First-principles data

crystal; case; method; remark; quadrupole coupling C_Q of ¹¹⁵In [MHz]
indium gallium oxide (amorphous, 2 In per 1 Ga); "In atom (bonded to 5 O; to 6 O without the defect; 3.12 Å from the defect) at two interstitial H from a split H2 (charge 0; as one H on metal and a hydroxyl; the metals nearest to either H are In at 1.7 Å, Ga at 2.5 Å, In at 2.7 Å, In at 2.8 Å and In at 3.0 Å)"; LAK on r2SCAN geometries; "such values missed their lab check, which had only other elements; a learned potential made the glass"; 234